First-principles data

crystal, space group, case, method, remark, result
(101)-oriented Nb1 Ta4 W5 surface, P4/mmm, 9.4 Å thick layer, PBEsol, -, density of states within about 0.2 eV of the Fermi level 0.817 states/eV per atom
Co3 Ir1 Mg4 Sn4, I-42m, -, LDA, -, computed band gap 0.0 eV
Ag1 C8 Cu1 N6, Cm, -, rev-vdW-DF2, doubtful, hole mass (harmonic mean over directions) 2.154 m_e
(110)-oriented La2 Mg5 Y1 surface, I4/mmm, 10.3 Å thick layer, HSE06, -, density of states within about 0.2 eV of the Fermi level 0.659 states/eV per atom